DFT results

Ca2AuAs [Fm-3m] | PBEsol | cell volume per atom 22.9 Å3/atom
LaCuZnGe2 [I-4m2] | PBEsol (remark: without LO-TO splitting) | ω_max(Γ) 239 1/cm
Au2ZnSiTe4 [I-4] | r2SCAN | calculated energy gap 0.16 eV
Cu3TaSe2STe [Cm] | HSE06 | calculated energy gap 2.20 eV
Co2SbAsS2 [P2_1] | PET-OMat-S+D3(BJ) (machine-learned potential) | Voigt–Reuss–Hill shear modulus 95.35 GPa | VRH-averaged elastic modulus E 232.8 GPa | ω_max(Γ) of the simulation cell 389.0 1/cm | energy of mixing ΔE_mix (reference states: CoAsS and CoSbS, both in space group Pca21) 20.29 meV atom⁻¹ | polycrystalline Poisson's ratio ν (Hill average) 0.221 | longitudinal sound velocity v_l (polycrystalline) 6.181 km/s
CrRh2 [Immm] | HSE06 (remark: not the ground state; doubtful) | formation energy from the elements 0.35 eV atom⁻¹
Ba2Ag6SnPb [Amm2] | PBEsol | calculated energy gap 0.00 eV
LaSeS [Cm] | r²SCAN+SOC (remark: doubtful) | hole effective mass (harmonic mean over directions) 0.624 m0
PbS2 [I4/mcm] | r²SCAN+SOC | cell volume per atom 23.8 Å3/atom
BaAu2SnS4 [I222] | PET-OMat-S (machine-learned potential) | cell volume per atom 27.7 Å3/atom
Ti2SnS5Se [P3m1] | r²SCAN+D3(BJ) | softest optical mode frequency at q = 0 (negative if unstable) 23.83 1/cm
Nb2CuCS2 [P3m1], (11-20) plane strained biaxially by -1% | r2SCAN | cell volume per atom 14.5 Å3/atom